Compound  Space group  Method  Remark  Result
Th₂Si(P₂O₇)₃  No. 165  r2SCAN, of the electrons alone, at long wavelengths  -  real part of the refractive index 1.585; birefringence δ 0.028
sodium tin oxide (Na₂Sn₂O₃)  No. 199  r²SCAN  -  effective mass of electrons 0.46 m₀
lithium vanadium fluoride (Li₃VF₆)  No. 12  r2SCAN+U  the magnetic order is undecided  maximum local magnetic moment 1.53 μB; magnetization 0.23 T; energy advantage of parallel spin alignment over the best alternative arrangement 0.0 meV per magnetic atom
lithium radium phosphide (LiRaP)  No. 129  r2SCAN+rVV10 with independent particles and HSE06's gap, where absorption reaches 1 per μm  -  photon energy at α = 1 × 10⁴ cm⁻¹ 0.85 eV